First-principles data

With MACE-MPA-0 (machine-learned potential), we obtain for BaNaZn2Ge2 [P-6m2] (remark: doubtful: it relaxed to a cell whose proportions differ from the given one's by over 8%; without LO-TO splitting) a top zone-centre optical mode of 188 cm^-1. Calculations on Ga2SbBr [Cm] with PBE+D3(BJ) (remark: without LO-TO splitting) yield a top zone-centre optical mode of 233 cm^-1. With PET-MAD-S 1.6 (machine-learned potential), we obtain for CdZnTe2 [P3m1] (ε_[11-20] = -1.5%, uniaxial) (remark: without LO-TO splitting) a top zone-centre optical mode of 175 cm^-1. With PBEsol, we obtain for L10 NiFe (at p = 9 GPa) (remark: without LO-TO splitting) a top zone-centre optical mode of 323 cm^-1.